Experiment gives YSi2 (phase not stated) a work function of 3.48 eV (thermionic emission). Calculations on the (105) surface plane of ThSi2-type yttrium disilicide (Si-terminated, with Y, Si and Si beneath) with r2SCAN meta-GGA yield a work function of 3.84 eV. Calculations on the (11-1) surface plane of BiMn7O12 (Cm) (terminated by 2 O, with O and 3 Mn beneath) with r2SCAN meta-GGA yield a work function of 5.00 eV. Calculations on the (103) surface plane of CaCr2P2 (I4/mmm) (Cr-terminated, with P beneath) with r2SCAN meta-GGA yield a work function of 3.81 eV. With r2SCAN meta-GGA, we obtain for the (001) surface plane of Pr2AuP3 (Pnma) (PrP-terminated, with Au beneath) a work function of 2.77 eV. Calculations on the (101) surface plane of ZrAu2 (I4/mmm) (Au-terminated, with Zr beneath) with r2SCAN meta-GGA yield a work function of 4.88 eV. With r2SCAN meta-GGA, we obtain for the (001) surface plane of GdAu (Cmcm) (GdAu-terminated, with GdAu beneath) a work function of 3.40 eV. With r2SCAN meta-GGA, we obtain for the (001) surface plane of L10 PdZn (Zn-terminated, with Pd beneath) a work function of 3.80 eV. With r2SCAN meta-GGA, we obtain for the (101) surface of ErMn2Si2 (I4/mmm) (ending in Mn over Si) a work function of 4.09 eV. Calculations on the (101) surface plane of Mn3Co4Si (I4/mmm) (terminated by half a plane of Mn, with Co, Mn, Co and Si beneath) with r2SCAN meta-GGA yield a work function of 4.10 eV. With r2SCAN meta-GGA, we obtain for the (11-21) surface plane of LaPdIn (P-62m) (terminated by half a plane of PdIn, with La beneath) a work function of 3.43 eV. With r2SCAN+rVV10, we obtain for the (021) surface plane of TiTe5 (Cmcm) (terminated by half a plane of Te, with half a plane of Te and Te beneath) a work function of 4.62 eV. Calculations on the (01-12) surface plane of Zr2Co3Ir (R-3m) (terminated by 2 Co, with Zr beneath) with r2SCAN meta-GGA yield a work function of 4.14 eV. Calculations on the (001) surface plane of WMo3 (Cmcm) (WMo3-terminated, with WMo3 beneath) with r2SCAN meta-GGA yield a work function of 4.65 eV. Calculations on the (100) surface plane of LaFe4Al8 (I4/mmm) (Al-terminated, with Al and 4 Fe beneath) with r2SCAN meta-GGA yield a work function of 4.46 eV. Calculations on the (110) surface of LaIn3 (Pm-3m) (ending in half a plane of In over LaIn) with r2SCAN meta-GGA yield a work function of 3.73 eV. Calculations on the (0001) surface of Zr3O (R-3c) (ending in O over 3 Zr) with r2SCAN meta-GGA yield a work function of 3.90 eV.